Formula; Symmetry; System; Theory; Result
B8 magnesium telluride; -; +2% [11-20] uniaxial strain, lateral dimensions fixed; PBEsol; "hole mass (harmonic mean over directions) 0.280 m_e; energy relative to the unstrained cell 2.476 meV/atom; uniaxial stress, positive in tension 1.526 GPa"
MgLa2SiO6; R-3; -; r2SCAN; "hole mass (harmonic mean over directions) 1.778 m_e; elastic constant C11 296.5 GPa; elastic constant C13 99.64 GPa; elastic constant C33 370.8 GPa; elastic constant C44 103.3 GPa"
Al2 S1 Te2; Imm2, orthorhombic; -; r2SCAN; "hole mass (harmonic mean over directions) 0.615 m_e; shear modulus (Hill average) 17.73 GPa; Young's modulus (Hill average) 43.21 GPa; Poisson's ratio (Hill average) 0.218; longitudinal speed of sound in a polycrystal 3.586 km/s"
Mg1 Pb1 S2; P3m1, trigonal; pressurized to 2 GPa; PBEsol; hole mass (harmonic mean over directions) 0.592 m_e